r²SCAN run on Ag3CaSi [I4mm, tetragonal] finished: ΔHf = -0.2 eV atom⁻¹
LDA run on BiPbAu [F-43m, cubic] finished: DOS near EF (about ±0.2 eV) = 0.408 states/eV per atom, avg. Fermi velocity vF = 8.079 10⁵ m/s
r²SCAN run on InZn2CuSr [Imm2, orthorhombic] finished: ΔHf = -0.2 eV atom⁻¹
rVV10 run on SnVS2Se2 [P-3m1, trigonal], biaxially strained by -2% in the (0001) plane finished: strain along the (0001) plane normal = 1.759 %
PBEsol run on epsilon-iron finished: bulk modulus B = 328 GPa [lab value: Fe (α, Im-3m): bulk modulus 170 GPa]
r²SCAN run on Sr2Zn4InGaGe2 [Amm2] finished: ρ = 6.059 g/cm3, mean distance to the closest neighbouring atom = 2.725 Å, lattice constant a = 6.160 Å, b lattice parameter = 6.148 Å, lattice parameter c = 11.09 Å, mean In-site bond distance (CN = 5) = 2.703 Å
LDA run on InScN2 [P4/nmm, tetragonal] finished: C33 = 346.5 GPa, C44 = 140.5 GPa, Voigt-Reuss-Hill Poisson ratio ν_VRH = 0.243, polycrystalline longitudinal sound velocity = 7.529 km s⁻¹, vt (polycrystal) = 4.384 km s⁻¹, θD from elastic constants = 641.4 K
LDA run on Ga3InSb4 [R3m, rhombohedral] finished: V/N = 29 Å³ per atom
r²SCAN run on SnAu2MgTe4 [I-4, tetragonal] finished: V/N = 33 Å³ per atom
r²SCAN run on CaNiAsN [P4/nmm] finished: V/N = 15 Å³ per atom
PET-OMat-S (machine-learned potential) run on Ba2GeTe5 [Cm] finished: ΔHf = -0.9 eV atom⁻¹
PET-OMat-S+D3(BJ) (machine-learned potential) run on PNO [Cc, monoclinic] finished: V/N = 12 Å³ per atom
HISS run on TiCoAl [I4mm], -1% uniaxial strain along [001] finished: DOS near EF (about ±0.2 eV) = 0.528 states/eV per atom, avg. Fermi velocity vF = 3.294 10⁵ m/s
PBEsol run on WO3 [P-421m], -2.25% biaxial strain in the (100) plane (remark: doubtful: two programs disagree under PBEsol) finished: average in-plane normal stress (+ tensile, − compressive) = -3.089 GPa
PBEsol run on SrLuZn2Ga2 [P-3m1] finished: C33 = 82.97 GPa, C44 = 34.00 GPa, orientationally averaged unscreened plasma frequency = 4.319 eV, Drude ħω_p (ab-plane component) = 4.702 eV, c-axis Drude plasma frequency = 3.425 eV, ⟨ρλ⟩ (orientational average) = 16.99 10⁻¹⁶ Ω m²
HSE06 run on In2TlCsCl4 [P2/m, monoclinic] finished: calculated lowest direct bandgap = 3.181 eV